1. monoclinic HgAlW2O8 (space group C2/c, no. 15): PET-MAD-S 1.6 (machine-learned potential) Voigt–Reuss–Hill shear modulus 51.77 GPa, E_Hill 128.2 GPa, polycrystalline Poisson's ratio ν (Hill average) 0.238, polycrystalline longitudinal elastic wave velocity vl 4.177 km/s, polycrystalline transverse sound velocity 2.450 km/s, Debye temperature ΘD from the average sound velocity 357.2 K
2. Sr2ZrTiO6 (space group P4/mmm): r2SCAN (remark: doubtful) electron effective mass m* 0.73 m_e